Simulation summary

Crystal, Theory, Remark, Result
"In0.1875Ga0.8125As/In0.3125Ga0.6875P heterojunction, (110) orientation, at the in-plane lattice constant of GaAs", HSE06+SOC, -, conduction band offset of In0.3125Ga0.6875P with respect to In0.1875Ga0.8125As 0.339 eV; valence band offset of In0.1875Ga0.8125As with respect to In0.3125Ga0.6875P 0.529 eV; calculated band gap of In0.1875Ga0.8125As 1.057 eV; calculated band gap of In0.3125Ga0.6875P 1.924 eV
"Ge/Si0.25Ge0.75 heterojunction, (001) orientation, at the in-plane lattice constant of Ge", HSE06+SOC, -, conduction band offset of Si0.25Ge0.75 with respect to Ge -0.078 eV; valence band offset of Ge with respect to Si0.25Ge0.75 0.150 eV; calculated band gap of Ge 0.716 eV; calculated band gap of Si0.25Ge0.75 0.788 eV
"InAs0.3125P0.6875/In0.375Ga0.625As heterojunction, (001) orientation, at the in-plane lattice constant of InP", HSE06+SOC, -, conduction band offset of In0.375Ga0.625As with respect to InAs0.3125P0.6875 -0.148 eV; valence band offset of InAs0.3125P0.6875 with respect to In0.375Ga0.625As -0.271 eV; calculated band gap of InAs0.3125P0.6875 1.020 eV; calculated band gap of In0.375Ga0.625As 0.602 eV
"In0.1875Al0.8125As/InP heterojunction, (001) orientation, at the in-plane lattice constant of InP", HSE06+SOC, -, conduction band offset of InP with respect to In0.1875Al0.8125As -0.479 eV; valence band offset of In0.1875Al0.8125As with respect to InP 0.110 eV; calculated band gap of In0.1875Al0.8125As 1.753 eV; calculated band gap of InP 1.384 eV
GaAs/In0.1875Ga0.8125As0.75P0.25 on GaAs(001), HSE06+SOC, -, conduction band offset of In0.1875Ga0.8125As0.75P0.25 with respect to GaAs -0.053 eV; valence band offset of GaAs with respect to In0.1875Ga0.8125As0.75P0.25 0.063 eV; calculated band gap of GaAs 1.304 eV; calculated band gap of In0.1875Ga0.8125As0.75P0.25 1.314 eV
"In0.3125Ga0.6875Sb/In0.25Al0.75Sb heterojunction, (110) orientation, at the in-plane lattice constant of In0.25Al0.75Sb", HSE06+SOC, -, conduction band offset of In0.25Al0.75Sb with respect to In0.3125Ga0.6875Sb 0.812 eV; valence band offset of In0.3125Ga0.6875Sb with respect to In0.25Al0.75Sb 0.352 eV; calculated band gap of In0.3125Ga0.6875Sb 0.251 eV; calculated band gap of In0.25Al0.75Sb 1.415 eV
β-Al0.5In0.25Ga1.25O3/β-Ga2O3 on β-Al1.25In0.25Ga0.5O3(−201), a dielectric-dependent hybrid+SOC, -, conduction band offset of β-Ga2O3 with respect to β-Al0.5In0.25Ga1.25O3 -0.249 eV; calculated band gap of β-Al0.5In0.25Ga1.25O3 5.242 eV; calculated band gap of β-Ga2O3 5.153 eV
"BaHf0.25Sn0.75O3/La0.5Bi0.5YO3 heterojunction, (001) orientation, at the in-plane lattice constant of BaHf0.25Sn0.75O3", a dielectric-dependent hybrid+SOC, this method failed a lab check: barrier for electrons, conduction band offset of La0.5Bi0.5YO3 with respect to BaHf0.25Sn0.75O3 1.140 eV
"AlAs0.25Sb0.75/Al0.1875Ga0.8125Sb heterojunction, (001) orientation, at the in-plane lattice constant of GaSb", HSE06+SOC, -, conduction band offset of Al0.1875Ga0.8125Sb with respect to AlAs0.25Sb0.75 -0.117 eV; valence band offset of AlAs0.25Sb0.75 with respect to Al0.1875Ga0.8125Sb -0.464 eV; calculated band gap of AlAs0.25Sb0.75 1.380 eV; calculated band gap of Al0.1875Ga0.8125Sb 0.800 eV
"La0.5Bi0.5YO3/LaInO3 heterojunction, (001) orientation, at the in-plane lattice constant of LaInO3", a dielectric-dependent hybrid+SOC, this method failed a lab check: barrier for electrons, conduction band offset of LaInO3 with respect to La0.5Bi0.5YO3 0.085 eV
"Zn0.875Mg0.125Se0.9375Te0.0625/GaAs0.75P0.125Sb0.125 heterojunction, (110) orientation, at the in-plane lattice constant of Ge", HSE06+SOC, this method failed a lab check: barrier for electrons, conduction band offset of GaAs0.75P0.125Sb0.125 with respect to Zn0.875Mg0.125Se0.9375Te0.0625 -0.023 eV
"MgS0.625Te0.375/Cd0.8125Mg0.1875S heterojunction, (001) orientation, at the in-plane lattice constant of InP", HSE06+SOC, -, conduction band offset of Cd0.8125Mg0.1875S with respect to MgS0.625Te0.375 -1.206 eV; valence band offset of MgS0.625Te0.375 with respect to Cd0.8125Mg0.1875S 0.907 eV; calculated band gap of MgS0.625Te0.375 2.732 eV; calculated band gap of Cd0.8125Mg0.1875S 2.433 eV
"GaAs/GaAs0.625P0.375 heterojunction, (001) orientation, at the in-plane lattice constant of GaAs", HSE06+SOC, -, conduction band offset of GaAs0.625P0.375 with respect to GaAs 0.196 eV; valence band offset of GaAs with respect to GaAs0.625P0.375 0.105 eV; calculated band gap of GaAs 1.304 eV; calculated band gap of GaAs0.625P0.375 1.605 eV
"Al0.6875Ga0.3125N/AlN heterojunction, (0001) orientation, at the in-plane lattice constant of AlN", HSE06+SOC, -, conduction band offset of AlN with respect to Al0.6875Ga0.3125N 0.560 eV; calculated band gap of Al0.6875Ga0.3125N 4.797 eV; calculated band gap of AlN 5.636 eV
"Si0.9375Ge0.0625/Ge heterojunction, (001) orientation, at the in-plane lattice constant of Ge", HSE06+SOC, -, conduction band offset of Ge with respect to Si0.9375Ge0.0625 0.726 eV; valence band offset of Si0.9375Ge0.0625 with respect to Ge -0.478 eV; calculated band gap of Si0.9375Ge0.0625 0.468 eV; calculated band gap of Ge 0.716 eV
"In0.8125Ga0.1875Sb/InAs0.0625Sb0.9375 heterojunction, (110) orientation, at the in-plane lattice constant of InSb", HSE06+SOC, a layer has next to no gap, conduction band offset of InAs0.0625Sb0.9375 with respect to In0.8125Ga0.1875Sb -0.021 eV; valence band offset of In0.8125Ga0.1875Sb with respect to InAs0.0625Sb0.9375 0.047 eV; calculated band gap of In0.8125Ga0.1875Sb -0.073 eV; calculated band gap of InAs0.0625Sb0.9375 -0.047 eV
"In0.875Ga0.125As/In0.1875Al0.8125As0.75Sb0.25 heterojunction, (001) orientation, at the in-plane lattice constant of In0.8125Al0.1875As", HSE06+SOC, -, conduction band offset of In0.1875Al0.8125As0.75Sb0.25 with respect to In0.875Ga0.125As 1.059 eV; valence band offset of In0.875Ga0.125As with respect to In0.1875Al0.8125As0.75Sb0.25 0.064 eV; calculated band gap of In0.875Ga0.125As 0.349 eV; calculated band gap of In0.1875Al0.8125As0.75Sb0.25 1.472 eV
"SrZr0.25Hf0.75O3/LaGa0.5Sc0.5O3 heterojunction, (001) orientation, at the in-plane lattice constant of KNbO3", a dielectric-dependent hybrid+SOC, this method failed a lab check: barrier for electrons, conduction band offset of LaGa0.5Sc0.5O3 with respect to SrZr0.25Hf0.75O3 0.808 eV
"In0.125Ga0.875Sb/Al0.625Ga0.375Sb heterojunction, (001) orientation, at the in-plane lattice constant of GaSb", HSE06+SOC, -, conduction band offset of Al0.625Ga0.375Sb with respect to In0.125Ga0.875Sb 0.535 eV; valence band offset of In0.125Ga0.875Sb with respect to Al0.625Ga0.375Sb 0.314 eV; calculated band gap of In0.125Ga0.875Sb 0.453 eV; calculated band gap of Al0.625Ga0.375Sb 1.302 eV
"Hg0.375Cd0.625Te/Cd0.875Mg0.125Se0.25Te0.75 heterojunction, (001) orientation, at the in-plane lattice constant of CdTe", HSE06+SOC, -, conduction band offset of Cd0.875Mg0.125Se0.25Te0.75 with respect to Hg0.375Cd0.625Te 0.348 eV; valence band offset of Hg0.375Cd0.625Te with respect to Cd0.875Mg0.125Se0.25Te0.75 0.316 eV; calculated band gap of Hg0.375Cd0.625Te 0.603 eV; calculated band gap of Cd0.875Mg0.125Se0.25Te0.75 1.268 eV
In0.125Al0.5Ga0.375As/In0.4375Al0.5625As0.0625P0.9375 on GaAs0.9375P0.0625(001), HSE06+SOC, -, conduction band offset of In0.4375Al0.5625As0.0625P0.9375 with respect to In0.125Al0.5Ga0.375As -0.227 eV; valence band offset of In0.125Al0.5Ga0.375As with respect to In0.4375Al0.5625As0.0625P0.9375 0.530 eV; calculated band gap of In0.125Al0.5Ga0.375As 1.847 eV; calculated band gap of In0.4375Al0.5625As0.0625P0.9375 2.151 eV
"Al0.25Ga0.75P/AlP heterojunction, (001) orientation, at the in-plane lattice constant of Al0.25Ga0.75P", HSE06+SOC, -, conduction band offset of AlP with respect to Al0.25Ga0.75P -0.471 eV; valence band offset of Al0.25Ga0.75P with respect to AlP 0.447 eV; calculated band gap of Al0.25Ga0.75P 2.239 eV; calculated band gap of AlP 2.216 eV
"In0.6875Ga0.3125As/InAs0.6875P0.3125 heterojunction, (001) orientation, at the in-plane lattice constant of InP", HSE06+SOC, -, conduction band offset of InAs0.6875P0.3125 with respect to In0.6875Ga0.3125As 0.085 eV; valence band offset of In0.6875Ga0.3125As with respect to InAs0.6875P0.3125 0.069 eV; calculated band gap of In0.6875Ga0.3125As 0.477 eV; calculated band gap of InAs0.6875P0.3125 0.631 eV
"Al0.6875Ga0.3125P/AlAs0.4375P0.5625 heterojunction, (001) orientation, at the in-plane lattice constant of In0.0625Al0.9375P", HSE06+SOC, -, conduction band offset of AlAs0.4375P0.5625 with respect to Al0.6875Ga0.3125P -0.090 eV; valence band offset of Al0.6875Ga0.3125P with respect to AlAs0.4375P0.5625 -0.121 eV; calculated band gap of Al0.6875Ga0.3125P 2.173 eV; calculated band gap of AlAs0.4375P0.5625 1.962 eV
"In0.5Al0.0625Ga0.4375As0.75P0.25/In0.3125Al0.125Ga0.5625As0.9375P0.0625 heterojunction, (001) orientation, at the in-plane lattice constant of InP", HSE06+SOC, -, conduction band offset of In0.3125Al0.125Ga0.5625As0.9375P0.0625 with respect to In0.5Al0.0625Ga0.4375As0.75P0.25 0.016 eV; valence band offset of In0.5Al0.0625Ga0.4375As0.75P0.25 with respect to In0.3125Al0.125Ga0.5625As0.9375P0.0625 -0.088 eV; calculated band gap of In0.5Al0.0625Ga0.4375As0.75P0.25 0.917 eV; calculated band gap of In0.3125Al0.125Ga0.5625As0.9375P0.0625 0.845 eV
"Hg0.125Mg0.875S0.4375Se0.5625/Zn0.25Cd0.1875Mg0.5625Se heterojunction, (001) orientation, at the in-plane lattice constant of InP", HSE06+SOC, -, conduction band offset of Zn0.25Cd0.1875Mg0.5625Se with respect to Hg0.125Mg0.875S0.4375Se0.5625 0.097 eV; valence band offset of Hg0.125Mg0.875S0.4375Se0.5625 with respect to Zn0.25Cd0.1875Mg0.5625Se -0.264 eV; calculated band gap of Hg0.125Mg0.875S0.4375Se0.5625 2.865 eV; calculated band gap of Zn0.25Cd0.1875Mg0.5625Se 2.698 eV
"In0.4375Al0.375Ga0.1875As/In0.125Al0.75Ga0.125As0.75Sb0.25 heterojunction, (001) orientation, at the in-plane lattice constant of InP", HSE06+SOC, -, conduction band offset of In0.125Al0.75Ga0.125As0.75Sb0.25 with respect to In0.4375Al0.375Ga0.1875As 0.473 eV; valence band offset of In0.4375Al0.375Ga0.1875As with respect to In0.125Al0.75Ga0.125As0.75Sb0.25 -0.105 eV; calculated band gap of In0.4375Al0.375Ga0.1875As 1.199 eV; calculated band gap of In0.125Al0.75Ga0.125As0.75Sb0.25 1.568 eV
"Hg0.125Mg0.875S0.75Se0.25/Hg0.0625Zn0.25Cd0.6875S0.0625Se0.9375 heterojunction, (001) orientation, at the in-plane lattice constant of InP", HSE06+SOC, -, conduction band offset of Hg0.0625Zn0.25Cd0.6875S0.0625Se0.9375 with respect to Hg0.125Mg0.875S0.75Se0.25 -0.756 eV; valence band offset of Hg0.125Mg0.875S0.75Se0.25 with respect to Hg0.0625Zn0.25Cd0.6875S0.0625Se0.9375 -0.822 eV; calculated band gap of Hg0.125Mg0.875S0.75Se0.25 2.989 eV; calculated band gap of Hg0.0625Zn0.25Cd0.6875S0.0625Se0.9375 1.411 eV
"In0.9375Ga0.0625As0.9375P0.0625/In0.9375Al0.0625As0.4375P0.5625 heterojunction, (001) orientation, at the in-plane lattice constant of AlAs0.375Sb0.625", HSE06+SOC, -, conduction band offset of In0.9375Al0.0625As0.4375P0.5625 with respect to In0.9375Ga0.0625As0.9375P0.0625 0.312 eV; valence band offset of In0.9375Ga0.0625As0.9375P0.0625 with respect to In0.9375Al0.0625As0.4375P0.5625 0.265 eV; calculated band gap of In0.9375Ga0.0625As0.9375P0.0625 0.398 eV; calculated band gap of In0.9375Al0.0625As0.4375P0.5625 0.975 eV
Al0.1875Ga0.8125P/AlP on GaP(001), HSE06+SOC, -, conduction band offset of AlP with respect to Al0.1875Ga0.8125P -0.516 eV; valence band offset of Al0.1875Ga0.8125P with respect to AlP 0.488 eV; calculated band gap of Al0.1875Ga0.8125P 2.233 eV; calculated band gap of AlP 2.204 eV
"InAs0.3125P0.6875/In0.6875Ga0.3125As heterojunction, (001) orientation, at the in-plane lattice constant of In0.6875Ga0.3125As", HSE06+SOC, -, conduction band offset of In0.6875Ga0.3125As with respect to InAs0.3125P0.6875 -0.276 eV; valence band offset of InAs0.3125P0.6875 with respect to In0.6875Ga0.3125As -0.271 eV; calculated band gap of InAs0.3125P0.6875 1.004 eV; calculated band gap of In0.6875Ga0.3125As 0.457 eV
"InP/In0.625Al0.375P heterojunction, (001) orientation, at the in-plane lattice constant of InP", HSE06+SOC, -, conduction band offset of In0.625Al0.375P with respect to InP 0.501 eV; valence band offset of InP with respect to In0.625Al0.375P 0.051 eV; calculated band gap of InP 1.384 eV; calculated band gap of In0.625Al0.375P 1.937 eV